First-principles data

HSE06 hybrid DFT predicts that ZnAl2P2S in Pca21 (carriers: holes) has a minimum same-k energy spacing between the topmost valence band and the next near the valence band maximum in HSE06 of 0.05 eV. HSE06 hybrid DFT predicts that rock-salt MgSe in Fm-3m (carriers: both) has a minimum same-k energy spacing between the topmost valence band and the next near the valence band maximum in HSE06 of 0.00 eV.